We ran MACE-MPA-0 (machine-learned potential) on ScInN2 (P3m1) and found that its single-crystal elastic constant C44 is 54.49 GPa, its ν (Hill average) is 0.329, its longitudinal sound speed in the polycrystalline material is 5.843 km/s, its polycrystalline transverse sound velocity is 2.949 km/s and its elastic-constant Debye temperature TD is 398.1 K.

When Hf3TiN4 (I4/mmm) (+1.2% biaxial strain in the (001) plane) is calculated with PET-MAD-S 1.6 (machine-learned potential), the volume per atom is 11 A^3/atom.